At the PBEsol (partly with r²SCAN force constants) + T-matrix level, interstitial Fe in β-Si3N4 [P63/m] (charge +1, 3 unpaired electrons) (remark: not checked against measurements; the defect's scattering is probably a little low; a weak resonance can come from the cell's size; leaves out scattering by the defect's spin or reorientation; this method makes the pure crystal's conductivity far too high) shows a frequency of resonant phonon scattering of 3.6 THz.
At the HSE level, a Mo interstitial defect in α-Al2O3 (μi = μi(pure element) for every species) (remark: a lower state may be missing; a hybrid suits this metal reservoir poorly; not checked against measurements) shows a defect formation energy at the valence band maximum (q = +2) of 0.34 eV, a defect formation energy at the valence band maximum (q = +1) of 5.42 eV, a defect formation energy at the valence band maximum (q = 0) of 11.39 eV and a defect formation energy at the valence band maximum (q = -2) of 25.95 eV.
According to r²SCAN+rVV10, a free-standing (111) film of 5 cation layers cut from polar orthorhombic (Pca21) ZrO2 (polar axis c, with 4 × (O added as a peroxide) on each face per 46 Å² cell) (remark: the same calculation in HSE06 missed its lab check; the k-mesh can miss a band edge) has a bulk-based ionization potential (IP) of the positive polar face of 7.35 eV and a bulk-referenced ionization potential of the negatively polarized surface of 8.57 eV.
At the transition-state theory on optB88-vdW//r²SCAN+rVV10 level, the reaction O-H* + Ru(acac)3 → O-Ru(acac)2* + Hacac (Ru(acac)3 = tris(acetylacetonato)ruthenium) at a full inhibitor layer of bis(dimethylamino)dimethylsilane (bound by SiMe2(NMe2)2 + H* → SiC4H12N* + C2H7N; 0.7 per nm²) on methylated a-SiO2 (SiOCH model) with 2.8 Si-CH3 and 1.4 OH per nm² (1.45 nm² slab cell, gas phase at 10 Pa) (remark: not checked against measurements; crowded by its periodic images; one patch of a glass that a learned potential made; the slab may have a lower form; with estimated vibrations) shows a log10(r_net / s⁻¹) per site at 150 °C, competing reactions neglected of -19.2, a log10(r_net / s⁻¹) per site at 250 °C, competing reactions neglected of -16.0 and a log10(r_net / s⁻¹) per site at 350 °C, competing reactions neglected of -14.2.